First-principles data

| crystal | symmetry | measured | method | result |
|---|---|---|---|---|
| D022 Al3Hf | - | - | DFT-r2SCAN | ρ_calc 6.33 g/cm3; formation energy with respect to competing phases 14 meV per atom; cohesive energy per atom 4.71 eV per atom; DOS at EF 0.29 per eV per atom |
| Lu2FeCo2 | Immm | - | DFT-r2SCAN | ρ_calc 10.32 g/cm3; formation energy with respect to competing phases 37 meV per atom; cohesive energy per atom 4.72 eV per atom; DOS at EF 0.65 per eV per atom |
| orthorhombic Ru2RaGe2 | Fddd | - | DFT-r2SCAN | ρ_calc 8.58 g/cm3; formation energy with respect to competing phases -108 meV per atom; cohesive energy per atom 4.82 eV per atom; DOS at EF 0.27 per eV per atom |
| TlCu2Te2 | I4/mmm | - | r²SCAN+rVV10 | ρ_calc 8.03 g/cm3; formation energy with respect to competing phases -26 meV per atom; cohesive energy per atom 3.31 eV per atom; DOS at EF 0.33 per eV per atom |
| CaCrO3 | Pnma | - | r²SCAN+U+rVV10 | ρ_calc 4.47 g/cm3; formation energy with respect to competing phases 30 meV per atom |
| trigonal GaCo3Fe2 | P-3m1 | - | DFT-r2SCAN | ρ_calc 8.68 g/cm3; formation energy with respect to competing phases -5 meV per atom; cohesive energy per atom 4.64 eV per atom; DOS at EF 0.19 per eV per atom |
| triclinic Mo6InSe4S4 | P1 | - | r²SCAN+rVV10 | ρ_calc 6.37 g/cm3; formation energy with respect to competing phases 17 meV per atom; cohesive energy per atom 4.81 eV per atom; DOS at EF 0.45 per eV per atom |
| orthorhombic Hg2SiO4 | Fddd | - | r²SCAN+D4 | ρ_calc 8.36 g/cm3; formation energy with respect to competing phases 11 meV per atom |
| lacunar spinel Nb4GaSe8 | - | - | DFT-r2SCAN | ρ_calc 6.17 g/cm3; formation energy with respect to competing phases 10 meV per atom; cohesive energy per atom 4.72 eV per atom; DOS at EF 0.57 per eV per atom |
| tetragonal Zr4Si3Sb5 | P-42m | - | DFT-r2SCAN | ρ_calc 6.88 g/cm3; formation energy with respect to competing phases 18 meV per atom; cohesive energy per atom 4.76 eV per atom; DOS at EF 0.28 per eV per atom |
| orthorhombic Mn4Zr3Ge4 | Immm | - | DFT-r2SCAN | ρ_calc 7.10 g/cm3; formation energy with respect to competing phases 42 meV per atom; cohesive energy per atom 4.71 eV per atom; DOS at EF 0.46 per eV per atom |
| tetragonal RhTa2H2 | I4/mmm | - | DFT-PBEsol | ρ_calc 14.54 g/cm3; formation energy with respect to competing phases -20 meV per atom; DOS at EF 0.30 per eV per atom |
| monoclinic Ag2SiS3 | P2_1/c | density = 4.3988 g/cm³ (monoclinic, calculated from X-ray cell) | r²SCAN+D4 | ρ_calc 4.48 g/cm3; formation energy with respect to competing phases 4 meV per atom |
| tetragonal Ba4OF6 | P4_2/nmc | - | DFT-r2SCAN | ρ_calc 4.76 g/cm3; formation energy with respect to competing phases 25 meV per atom; cohesive energy per atom 5.38 eV per atom |
| monoclinic InAsTe3 | Cm | - | DFT-r2SCAN | ρ_calc 5.17 g/cm3; formation energy with respect to competing phases 114 meV per atom; cohesive energy per atom 2.53 eV per atom; DOS at EF 0.11 per eV per atom |
| tetragonal CdHg4TeSe4 | I-4m2 | - | r²SCAN+rVV10 | ρ_calc 7.52 g/cm3; formation energy with respect to competing phases 23 meV per atom; cohesive energy per atom 2.07 eV per atom; DOS at EF 0.01 per eV per atom |